Task: estimate the PBEsol+DMFT result for GdRh2In in I4/mmm.
Answer: largest lasting moment of a d shell in the paramagnet 0.034 μB, largest instantaneous moment of a d shell 1.174 μB and mass enhancement of the quasiparticles 1.064

Q: What does DFT (PBEsol) give for monoclinic LaAuSO2 in #4 (-3.6% biaxial strain in the (001) plane)?
A: The calculated smallest direct gap is 1.449 eV.

Q: What does DFT (r2SCAN) give for KBiTe2 in R3m (remark: without LO-TO splitting)?
A: The highest zone-center phonon frequency is 132 cm-1.

Task: estimate the DFT (LDA) result for ZrSn2Se4Te2 in P3m1 (+0.75% biaxial strain in the (0001) plane).
Answer: density of states within about 0.2 eV of the Fermi level 0.190 states/eV per atom, energy relative to the unstrained cell 0.968 meV/atom and mean in-plane stress, positive in tension 0.756 GPa

Task: estimate the HISS result for HfAu4 in I4/m.
Answer: calculated band gap 0.0 eV

Task: estimate the PET-OMat-S (machine-learned potential) result for LaTi2Ge4 in I4/mmm.
Answer: volume 19 Å³/atom

Task: estimate the MEAM (force field) result for tetragonal CrMn2Ni in #123 (+0.75% uniaxial strain along [100]).
Answer: volume 12 Å³/atom

Q: What does DFT (r2SCAN) give for tetragonal ordered Si1.5Ge0.5C in #119 (-1.5% biaxial strain in the (100) plane)?
A: The volume is 13 Å³/atom.